r²SCAN-D4//ωB97X-D3(BJ) run on the gas-phase reaction Al(CH3CH(CH3)O)(CH3)2 + SiH3NHSiH3 → Al(N(SiH3)2)(CH3)2 + CH3CH(CH3)OH, second reactant: a molecular model of an imide bridge; surface modeled: silicon nitride (remark: not checked against measurements) finished: reaction enthalpy at 298 K = 31.3 kJ/mol
PBEsol + Landauer transport run on asymmetric 25.3° tilt grain boundary about [0001], (1 -1 0 0)/(7 -4 -3 0) in hcp Ru (remark: the same calculation in r2SCAN missed its lab check) finished: specific resistance = 0.838 fΩ m², mean electron reflection probability (incident from the (1 -1 0 0) grain) = 53.2 %, mean electron reflection probability (incident from the (7 -4 -3 0) grain) = 55.8 %, Landauer conductance per area = 0.6505 ×10¹⁵ S/m²
r2SCAN run on alpha-Al2O3 [R-3c], C on Al's site next to C on O's site, charge -1, C1 symmetry, local vibrational mode: the 3rd highest of 3 (remark: may lie within the host's longitudinal optical band) finished: share of the mode's kinetic energy (on one of the defect's two C) = 0.17, share of the mode's kinetic energy (on a nearby O) = 0.15, share of the mode's kinetic energy (on the other of the defect's two C) = 0.14, share of the mode's kinetic energy (on an O 1.43 Å from the defect's C) = 0.12, share of the mode's kinetic energy (on an O 1.45 Å from the defect's C) = 0.11
r²SCAN+rVV10 run on polar o-HfO2 with 6.25% of the cations replaced by Y and 1.56% of the O sites left vacant as compensation, single-domain (111) epitaxial film at +3% in-plane biaxial strain, single Hf30Y2O63 SQS, 1 ∥ long axis, 3 ∥ polarization defined relative to the fluorite phase (remark: not checked against measurements; functionals disagree widely) finished: piezoelectric constant e33 = -2.06 C/m²
scalar-relativistic PBE0 run on Mg + Tc system (two neutral atoms in free space), lowest-energy state found, with respect to the isolated atoms (remark: not checked against measurements) finished: interaction energy (0.5 Å apart) = 1015.3 eV, interaction energy (0.6 Å apart) = 564.2 eV, interaction energy (0.7 Å apart) = 340.2 eV, interaction energy (0.8 Å apart) = 217.5 eV, interaction energy (0.9 Å apart) = 143.1 eV, interaction energy (1 Å apart) = 94.23 eV
r²SCAN ΔSCF on r²SCAN+rVV10 geometries run on bare monoclinic HfO2(-111), Si atom (in F3Si; bonded to 3 F, and to O of the surface) of reacted SiF4 (split into F3Si (on Hf and O) and F (on Hf)), coverage 0.76 per nm² (remark: not checked against measurements; other products may be lower) finished: core-level Si 2p3/2 binding-energy shift (relative to Si bonded to 4 F in gaseous SiF4) = -2.17 eV, initial-state part of the Si 2p3/2 shift (relative to Si bonded to 4 F in gaseous SiF4) = -0.37 eV, final-state (screening) part of the Si 2p3/2 shift (relative to Si bonded to 4 F in gaseous SiF4) = -1.80 eV
transition-state theory on ωB97M-V//r²SCAN+rVV10 run on a-Si3N4 with 4.3 NH2/nm² and 4.3 NH/nm², Mo(CO)6 adsorbed on a full inhibitor layer of benzenethiol (bound by PhSH + NH2* → C6H5S* + NH3; 3.4 per nm²), less one molecule per cell,, surface cell area 1.16 nm² (remark: not checked against measurements; one patch of a glass that a learned potential made; the slab has a lower form; with estimated vibrations) finished: Arrhenius activation energy of molecular desorption (250 °C) = 0.41 eV, log10 of the rate constant of molecular desorption in s⁻¹ (150 °C) = 11.5, log10 of the rate constant of molecular desorption in s⁻¹ (250 °C) = 12.5, log10 of the rate constant of molecular desorption in s⁻¹ (350 °C) = 13.1
rev-vdW-DF2 run on HN(CH3)2 on Si/Ti-terminated Ti5Si3(0001) (remark: this method missed its lab check on binding energies; the program warned about an electronic state) finished: harmonic free energy of adsorption at 10 Pa (200 °C) = -0.12 eV, harmonic free energy of adsorption at 10 Pa (300 °C) = 0.13 eV, harmonic free energy of adsorption at 10 Pa (400 °C) = 0.38 eV
DD-PBE0 run on diffusion of the Ge interstitial or interstitialcy in bulk diamond-cubic Si, charge 0 (remark: not checked against measurements) finished: migration barrier = 0.55 eV
r²SCAN ΔSCF on r²SCAN+rVV10 geometries run on Mo(110)-(2×1) with 0.5 ML of O in threefold hollow sites, S atom (bonded to H and C, and to Mo of the surface; donating an H bond to O) of intact adsorbed MeSH, at a coverage of 0.89/nm² (remark: not checked against measurements; at best metastable, as a reacted form is lower) finished: core-level S 2p3/2 binding-energy shift (relative to S bonded to H and C in gaseous MeSH, after adding the adsorbate-free surface's work function) = -0.57 eV, initial-state part of the S 2p3/2 shift (relative to S bonded to H and C in gaseous MeSH, after adding the adsorbate-free surface's work function) = 2.50 eV, final-state (screening) part of the S 2p3/2 shift (relative to S bonded to H and C in gaseous MeSH, after adding the adsorbate-free surface's work function) = -3.07 eV
r²SCAN+rVV10 run on otherwise clean silicon (001)-(2×1) surface, reaction SiH2* → SiH* + H* (decomposition of an adsorbed fragment; the group's H moves to a surface Si atom that is bonded to its site) bridging neighbouring atoms of two dimers in one row (Si and Ge), 2.36 nm² supercell (remark: this method missed its lab check on barriers; a state with two lone dangling bonds may have a lower, spin-polarized form) finished: activation barrier = 1.00 eV, reverse barrier = 0.84 eV
r²SCAN+rVV10//rev-vdW-DF2 run on reaction Rh(C2H4)2(Cp)* + O* → Rh(C2H4)2* + cyclo[CH(O)CHCHCHCH]* on Rh(111) (remark: the same calculation in rev-vdW-DF2 missed its lab check; the barrier may be too low, as DFT didn't follow the whole path; a lower minimum lies just before the saddle; only an estimate, as no saddle converged; the slab's lower magnetic state isn't used) finished: activation barrier from the separately adsorbed reactants = 0.47 eV
r²SCAN+rVV10 run on wurtzite GaN:Mg (6.25% of cation sites) with compensating N vacancies (2.08% of N sites), fully relaxed, single Ga45Mg3N47 SQS (remark: this method missed its lab check) finished: optical permittivity perpendicular to c = 5.53, optical permittivity along c = 5.77
r2SCAN run on V_O defect in amorphous In-Zn oxide, In/Zn = 2/1, average over O sites having 3 In–O bonds (remark: a learned potential made the glass; not checked against measurements) finished: energy relative to the average O site (charge +2) = 0.02 eV
ωB97M-V//ωB97X-D3(BJ) run on gas-phase negative ion formation via e⁻ + SF3Br → SF2Br + F⁻ (remark: not checked against measurements) finished: thermochemical threshold energy at 0 K = 0.42 eV
LAK on r²SCAN geometries run on reduced-density amorphous InGaZnO4 (ρ = 5.53 g cm⁻³), O atom (bonded to 1 In, 1 Ga and 1 Zn; 2.38 Å from the defect) at an O vacancy holding one H (charge +1; as H on metal; the missing O was bonded to 3 In and 1 Ga; nearest metals Ga at 1.9 Å, In at 2.3 Å, In at 2.4 Å, In at 2.5 Å and In at 3.0 Å) (remark: such values missed their lab check; a learned potential made the glass) finished: quadrupole coupling C_Q of ¹⁷O = 4.23 MHz
rev-vdW-DF2 run on CH4 adsorbed on Ir(111) finished: C-H bond length within the adsorbate = 1.10 Å
PBEsol run on Σ11 (113)[1-10] symmetric tilt grain boundary in CsCl-type RhAl (remark: not checked against measurements) finished: work of separation = 3.64 J/m²
r2SCAN run on amorphous In-Zn oxide (In:Zn = 1:5), Zn atom (bonded to 5 O at 1.93 to 2.34 Å), defect-free, quenched sample 2 (remark: such values missed their lab check; a learned potential made the glass) finished: quadrupole coupling C_Q of ⁶⁷Zn = -20.5 MHz, field-gradient asymmetry η = 0.75
RPBE run on GaAs [F-43m], stretched along [100] with all other stress components relaxed to a constant 4 GPa hydrostatic pressure, stress and strain in excess of their hydrostatic values finished: true tensile stress (at 28.8% tensile strain) = 18.5 GPa, true tensile stress (at 30% tensile strain) = 18.4 GPa, true tensile stress (at 31.2% tensile strain) = 18.0 GPa, true tensile stress (at 32.5% tensile strain) = 17.3 GPa
harmonic transition-state theory on rev-vdW-DF2 run on reaction Mo((CH3)3CN)(NH3)* → Mo((CH3)3CN)(NH2)* + H* on Mo/N-terminated β-Mo2N(001) (remark: this method missed its lab check on barriers; the program warned about an electronic state) finished: log10 of the forward rate constant in s⁻¹ (200 °C) = 11.4, log10 of the forward rate constant in s⁻¹ (300 °C) = 11.6, log10 of the forward rate constant in s⁻¹ (400 °C) = 11.7, log10 of the backward rate constant in s⁻¹ (300 °C, per site at unit coverages) = -2.1
r²SCAN+rVV10 run on vacuum-separated ZrO2 (100) slab containing 8 cation planes and constructed from the tetragonal structure (space group P42/nmc), orientation given for a 3.6 × 3.6 × 5.2 Å bulk cell, each surface carrying 1 adsorbed NH3 per 37 Å² (remark: not checked against measurements; it may have no barrier to the lower form; only metastable) finished: surface stress along the cell's 5.20 Å edge (positive if tensile) = -0.02 N/m, surface stress perpendicular to the cell's 5.20 Å edge (positive if tensile) = 1.68 N/m, magnitude of the shear surface stress along the cell's 5.20 Å edge = 0.25 N/m
HSE06 on r²SCAN geometries run on 4H-SiC (P63mc) with Al on 6.25% of the Si sites (3.0×10²¹ cm⁻³), periodic array of neutral dopants, site beside 4 C (hexagonal), at the undoped r2SCAN lattice, site symmetry 3m, no spin-orbit coupling (remark: not checked against measurements; another form is close in energy, and other methods may prefer it) finished: shift on doping of the lowest level into which the valence band edge splits = -0.357 eV, spectral weight of the lowest level into which the valence band edge splits = 22 %, shift on doping of the second-lowest level into which the valence band edge splits = 0.346 eV, spectral weight of the second-lowest level into which the valence band edge splits = 76 %
LAK on r²SCAN geometries run on amorphous multicomponent oxide with In, Ga and Zn cations in a mole ratio of 10:1:1, In atom (bonded to 5 O at 2.07 to 2.18 Å), quenched structure 2, no defects (remark: such values missed their lab check, which had only other elements; a learned potential made the glass) finished: quadrupole coupling C_Q of ¹¹⁵In = -132 MHz
rev-vdW-DF2 run on H2S adsorbed on the clean Co(0001) surface, molecular adsorbate, areal density 1.19 nm⁻² (remark: at best metastable, as a reacted form is lower in r2SCAN+rVV10) finished: shortest bond from adsorbate S to surface Co = 2.21 Å
r²SCAN+rVV10 run on 1T-HfS2 monolayer, free-standing, with adjacent upper-face and lower-face S vacancies at minimum separation and one Ag atom, TS for passing through the sheet (remark: the spin state depends on the k-mesh) finished: Hirshfeld moment of Ag = 0.01 μB, net spin moment = 1 μB
HSE06-D3(BJ)//r²SCAN+rVV10 run on GaF3(01-12), fivefold site, reaction GaCl* + F* + SiCl4(g) → GaCl2* + SiFCl3(g) at a top Ga atom (originally bonded to 5 F), 2.01 nm² supercell (remark: not checked against measurements; a state may be metastable) finished: reaction energy of the ligand's uptake = -0.27 eV
ωB97M-V//ωB97X-D3(BJ) run on the gas-phase dissociation 2-C5F8 → C2F5 + CF3CC, parent molecule: octafluoro-2-pentyne (remark: not checked against measurements) finished: bond dissociation energy at 0 K = 5.37 eV
r2SCAN run on amorphous multicomponent oxide with In, Ga and Zn cations in a mole ratio of 1:1:2, In atom (neighbours O at 2.12, 2.14, 2.22, 2.28 and 2.32 Å; nearest metal Zn at 2.93 Å; 2.12 Å from the defect) with the most spin in its sphere at an O vacancy (charge +1; the missing O was bonded to 2 In and 2 Zn; nearest metals Zn at 2.0 Å, In at 2.1 Å, In at 2.3 Å, Zn at 2.5 Å and In at 3.2 Å) (remark: not checked against measurements; a learned potential made the glass; this method's Ga and In couplings were 30 to 70% too small in two measured radicals; the isotropic part lacks core polarization; this form is never the stable one in HSE06) finished: isotropic ¹¹⁵In hyperfine coupling = 1697 MHz, principal ¹¹⁵In hyperfine value (smallest in size) = 1654 MHz, principal ¹¹⁵In hyperfine value (middle in size) = 1655 MHz, principal ¹¹⁵In hyperfine value (largest in size) = 1781 MHz
RPBE//rev-vdW-DF2 run on breakdown of SiH3CH3 already adsorbed on Ni/Si-terminated NiSi(111) into CH3* and SiH3* (remark: the reactant is unbound in this method, so this means little) finished: activation barrier from the adsorbed reactant = 1.51 eV
transition-state theory on rev-vdW-DF2//r²SCAN+rVV10 run on a-SiO2 (4.1 OH/nm²), PCl3 adsorbed, surface cell area 1.45 nm² (remark: not checked against measurements; one patch of a glass that a learned potential made; the slab has a lower form) finished: Arrhenius activation energy of molecular desorption (250 °C) = 0.47 eV, log10 of the rate constant of molecular desorption in s⁻¹ (150 °C) = 10.3, log10 of the rate constant of molecular desorption in s⁻¹ (250 °C) = 11.4, log10 of the rate constant of molecular desorption in s⁻¹ (350 °C) = 12.1, log10 of the rate constant of molecular desorption in s⁻¹ (450 °C) = 12.6
ωB97M-V//ωB97X-D3(BJ) run on gas-phase dissociative ionization e⁻ + Al(C5Me5) → Al + C5Me5⁺ + 2 e⁻ (remark: not checked against measurements) finished: thermochemical threshold energy at 0 K = 10.73 eV